Simulation summary

BaPtZnSn2 (P4/nmm)
functional: r2SCAN
density of states at the Fermi energy including spin-orbit interaction: 0.38 per eV per atom

AlSCl (#12)
functional: r2SCAN+rVV10
closest Al–Cl contact distance: 2.10 Å
closest Al–S contact distance: 2.28 Å

Sr2Ir2Ge (#15)
functional: r2SCAN
small-sphere absorption in water over the 400–700 nm range: 13 μm²/μm³
small-sphere absorption in water over the 700–1350 nm range: 5.4 μm²/μm³

Ca2RhGe (#38)
functional: r2SCAN
average QTAIM charge of Ca: 1.35 e
average QTAIM charge of Rh: -1.60 e
average QTAIM charge of Ge: -1.10 e

LiRuCl6 (C2/m)
functional: HSE06
calculated Eg: 1.55 eV

Ca3Pd2Ga7 (#166)
functional: r2SCAN
average volume of calcium atoms by Bader partitioning: 14.3 Å^3
average volume of palladium atoms by Bader partitioning: 20.6 Å^3
average volume of gallium atoms by Bader partitioning: 20.6 Å^3

CsTlPbBr6 (P312)
functional: r2SCAN+rVV10
main component Vzz of the EFG tensor at Cs: -1.66 ×10²¹ V/m²
asymmetry parameter of the electric field gradient at Cs: 0.00
modulus of the cesium nuclear quadrupole coupling e²Qq/h: 0.137 MHz
highest zero-field quadrupole resonance frequency of the Cs nuclei: 0.029 MHz
main component Vzz of the EFG tensor at Tl: -1.87 ×10²¹ V/m²
asymmetry parameter of the electric field gradient at Tl: 0.00

LuNiGe2 (#71)
functional: r2SCAN
number of 5d electrons per lutetium atom in filled states: 2.3
centroid of the occupied Lu 5d PDOS (EF = 0): -3.42 eV
number of 4f electrons per lutetium atom in filled states: 14
centroid of the occupied Lu 4f PDOS (EF = 0): -5.26 eV
number of 3d electrons per nickel atom in filled states: 8.9
centroid of the occupied Ni 3d PDOS (EF = 0): -2.56 eV

Pb2(CN2)Cl2 (#12)
functional: r2SCAN
atomic volume: 21.5 A^3/atom

Zr4InAsN2 (#187)
functional: r2SCAN
average volume of zirconium atoms by Bader partitioning: 14.0 Å^3
average volume of indium atoms by Bader partitioning: 28.7 Å^3
average volume of arsenic atoms by Bader partitioning: 22.7 Å^3
average volume of nitrogen atoms by Bader partitioning: 13.1 Å^3

CaRhPdIn (#216)
functional: r2SCAN
real part of the dielectric function at 633 nm: -3.6
imaginary permittivity ε″ at 633 nm: 14

Hf5Ru4Cu (#123)
functional: r2SCAN
calculated Eg: 0.00 eV

Mg6ZrO8 (#225)
functional: r2SCAN
rigidity modulus: 97.7 GPa
Young's modulus: 237 GPa
Poisson's ratio σ: 0.21
density: 3.84 g/cm^3
K: 137 GPa
elastic anisotropy (universal index): 0.43

glaserite-type Rb3LuV2O8
functional: r2SCAN
atomic volume: 17.1 A^3/atom

Sc3MgNi8 (#160)
functional: r2SCAN
smallest nickel–nickel separation d_min: 2.39 Å
closest Sc–Ni contact distance: 2.77 Å
closest Mg–Ni contact distance: 2.81 Å

Ni2FeTe3 (#11)
functional: r2SCAN+rVV10
net magnetization: 0.45 Bohr magnetons per atom

RbCmW2O8 (#15)
functional: r2SCAN
total magnetization: 0.00 μB per formula unit

CsCuPSe3 (#14)
functional: r2SCAN+rVV10
closest P–Se contact distance: 2.19 Å
closest Cu–Se contact distance: 2.36 Å
closest Cs–Cu contact distance: 3.54 Å

Sn4TeSeS2 (P2/m)
functional: r2SCAN+rVV10
elastic modulus c11: 93.4 GPa
elastic modulus c12: 27.4 GPa
elastic modulus c13: 41.7 GPa
elastic modulus c22: 96.2 GPa
elastic modulus c23: 44.2 GPa
elastic modulus c33: 79.3 GPa

EuSn2P2 (R-3m)
functional: r2SCAN+rVV10
net magnetization: 1.40 Bohr magnetons per atom

PbGaIBr4 (#12)
functional: r2SCAN+rVV10
calculated Eg: 2.91 eV

LiEuP4O12 (#15)
functional: r2SCAN
number of 5d electrons per europium atom in filled states: 1.1
occupied Eu 5d band center relative to the valence band maximum: -3.36 eV
number of 4f electrons per europium atom in filled states: 6.1
occupied Eu 4f band center relative to the valence band maximum: -0.71 eV
number of 3p electrons per phosphorus atom in filled states: 1.1
occupied P 3p band center relative to the valence band maximum: -5.57 eV

RbTlInCl6 (#149)
functional: r2SCAN+rVV10
average QTAIM charge of Rb: 0.89 e
average QTAIM charge of Tl: 1.05 e
average QTAIM charge of In: 1.76 e
average QTAIM charge of Cl: -0.62 e

AcGa2BO6 (#15)
functional: r2SCAN
number of 4s electrons per gallium atom in filled states: 0.5
occupied Ga 4s band center relative to the valence band maximum: -5.55 eV
number of 4p electrons per gallium atom in filled states: 0.8
occupied Ga 4p band center relative to the valence band maximum: -3.15 eV
number of 6d electrons per actinium atom in filled states: 1.0
occupied Ac 6d band center relative to the valence band maximum: -2.20 eV